- amorphous InGaZnO4 of low density (4.75 g/cm³), O atom (bonded to 2 In and 2 Zn at 2.06 to 2.16 Å), defect-free, quenched sample 8: LAK on r²SCAN geometries (remark: such values missed their lab check; a learned potential made the glass; the sign means little, as η is near 1) quadrupole coupling C_Q of ¹⁷O -2.79 MHz